| compound | symmetry | case | theory | remark | computed electronic band gap [eV] | measured |
|---|---|---|---|---|---|---|
| cubic V2WZr | Fm-3m | - | rSCAN | - | 0.00 | - |
| rhombohedral InRh2Fe | R-3m | - | r2SCAN | not the ground state | 0.00 | - |
| trigonal SnHf2S2Se4 | P3m1 | +1.5% biaxial strain parallel to (0001) | HISS | - | 1.55 | - |
| Cs5AuI4 | I4/mmm | - | TASK | - | 4.99 | - |
| monoclinic PtSnS3Te | Pm | - | vdW-DF2 | - | 0.21 | - |
| monoclinic InAl2As2Bi | Pm | at the lattice parameters of InAl2As2Sb | r2SCAN0 | - | 1.11 | - |
| rhombohedral Ga2Zn3Se6 | R3 | uniaxially strained by -1% along [0001] | HSE06 | - | 2.26 | - |
| tetragonal HgAg2GeTe4 | I-42m | - | HSE06 | - | 0.21 | - |
| orthorhombic ordered Sn0.5Si0.5O2 | Cmmm | (001)-plane biaxial strain: -4.5%, cell clamped out of plane | GW (G₀W₀@r2SCAN) | - | 6.21 | - |
| Zn2HgAsI3 | Pm | - | r2SCAN+SOC | - | 1.25 | - |
| orthorhombic AlGa2ScN4 | Pmm2 | [100] axis strained by +3%, remaining dimensions unchanged | HSE06 | - | 3.57 | - |
| CaPdAuAg | I-4m2 | - | PBEsol | - | 0.00 | - |
| cubic AlNiRuMn | F-43m | uniaxially strained by +1.5% along [001] | r2SCAN | - | 0.00 | - |
| monoclinic In3TlK2Br6 | C2 | - | rev-vdW-DF2 | - | 2.20 | - |
| trigonal TiHf2SiC4 | P3m1 | - | HSE06 | - | 1.65 | - |
| tetragonal AlZr2 | I4/mcm | [100] axis strained by +4.5%, remaining dimensions unchanged | WC | - | 0.00 | unstrained AlZr2 (phase not stated): band gap = 0 eV (metallic, no gap) |
| Cs2GeF2Cl4 | I4/mmm | at 2 GPa | r2SCAN+D3(BJ) | - | 3.27 | - |
| tetragonal HgBeGeS4 | I-4 | - | PBEsol+D3(BJ) | - | 1.53 | - |
| trigonal Cd3MgS3Se | P3m1 | - | PBEsol | - | 0.99 | - |
| Al3SbTe2 | Immm | - | PBEsol | - | 0.00 | - |
| orthorhombic AlGaAsSb | Pmc21 | -0.5% biaxial strain parallel to (100) | MVS | - | 1.19 | - |
| SiH | R-3m | - | rev-vdW-DF2 | - | 2.07 | - |
| trigonal CGe2Si5 | P3m1 | - | SCAN | - | 0.00 | - |
| rhombohedral Zn4Pb2S5Se | R3m | at the lattice parameters of Hg2Zn4S5Se | HSE06 | - | 1.51 | - |
| monoclinic PbAgCl3 | Pm | - | HSEsol | - | 3.81 | - |
| AcAg2BS4 | I222 | -3.6% uniaxial strain along [100] | TPSS | - | 0.72 | - |
| Ag2CdSnS2Se2 | C2 | - | HSE06 | - | 1.08 | - |
| cubic NbAlSr2O6 | Fm-3m | -0.5% biaxial strain parallel to (110) | HSE06 | - | 4.50 | - |
| tetragonal Ni2RhLu3 | P4/mmm | at the lattice parameters of Sc3RhNi2 | HSE12s | - | 0.00 | - |
| monoclinic Cd2Mg2Te3S | Pm | - | r2SCAN | - | 1.88 | - |
| orthorhombic Al2CoTi | Cmmm | - | HSE06 | - | 0.00 | - |
| SrAl2Si2O8 | P-3 | - | r2SCAN+rVV10 | - | 5.51 | - |